Computed values

MoTe4Br [P-1, triclinic], external pressure of 2 GPa
functional: r2SCAN+D3(BJ)
remark: doubtful
hole mass (harmonic mean over directions): 0.645 m_e

HfTi3O8 [Cm], +1.2% biaxial strain in the (001) plane
functional: PBEsol
hole mass (harmonic mean over directions): 1.353 m_e
energy relative to the unstrained cell: 3.210 meV/atom
mean in-plane stress, positive in tension: 3.379 GPa